Computed values

Compound & Space group & System & Functional & Remark & Result \\
\hline
cesium bifluoride & No. 166 & - & r2SCAN & - & static k value 5.9 \\
Ga$_{4}$P$_{3}$Sb & No. 38 & - & PET-MAD-S 1.6+D3(BJ) (machine-learned potential) & - & volume per atom 21.9 Å^3/atom \\
TiWNiAl & F-43m & - & PET-OMat-S (machine-learned potential) & - & lowest optical-branch frequency at the BZ center (negative for an imaginary mode) 159.9 1/cm \\
PbGe$_{4}$C & No. 156 & - & PBEsol & without LO-TO splitting & maximum zone-center phonon frequency (no LO-TO splitting) 610 1/cm \\
GdCuO$_{2}$ & No. 194 & - & PET-OMat-S (machine-learned potential) & - & volume per atom 16.3 Å^3/atom \\
SrPb$_{5}$Te$_{6}$ & No. 12 & lattice fixed to that of SrSn$_{5}$Te$_{6}$ & HISS+SOC & - & computed smallest direct gap 0.614 eV \\
ScInAl$_{2}$N$_{4}$ & No. 115 & biaxially strained by -1.2% in the (100) plane & r2SCAN & - & length of lattice vector c 9.248 angstrom; theoretical density 4.517 g cm⁻³; average nearest-neighbor distance ⟨d$_{NN}$⟩ 1.959 angstrom; distance from nitrogen to the closest atom in its first coordination shell 1.900 angstrom; distance from N to its farthest first-shell neighbor 2.133 angstrom; ε$_{zz}$ (z normal to the (100) plane) 0.832 % \\
half-Heusler TaIrGe & - & (110) in-plane biaxial strain of +2%, no out-of-plane cell relaxation & r2SCAN & - & static k value 25.4 \\